hybrid DFT (HSE06) run on N vacancy–O complex in the interface region of SiO2 on Si3N4, depth in a-SiO2 = 1.1 Å, relative to interface 1 (remark: one site in one model; this method missed its lab check) finished: (+1/0) charge transition level above the a-Si3N4 VBM = 2.44 eV, (0/-1) charge transition level above the a-Si3N4 VBM = 2.71 eV
hybrid DFT (HSE06) run on interstitial H near the interface of amorphous Al2O3 on amorphous Si3N4, 4.0 Å into the amorphous Si3N4 from interface 2, bonded to 1 N at charge +1, bonded to 1 N at charge -1 (remark: one site in one model; the H stays a proton, with its electrons on the stack's own atoms; this method missed its lab check) finished: (+1/-1) charge transition level above the a-Si3N4 VBM = 2.86 eV, trap level (+1/-1) below EC of a-Si3N4 = 1.58 eV, (+1/-1) charge transition level above the a-Al2O3 VBM = 4.99 eV, trap level (+1/-1) below EC of a-Al2O3 = 0.45 eV
hybrid DFT (HSE06) run on near-interface N vacancy in Si3N4/Si(111), distance to interface 1 = 2.4 Å, in a-Si3N4, Si coordination number 3 (remark: one site in one model; one charge is only metastable; the defect moves or rebonds away from this site; this method missed its lab check) finished: (0/-1) charge transition level above the a-Si3N4 VBM = 1.30 eV, trap level (0/-1) below EC of a-Si3N4 = 3.14 eV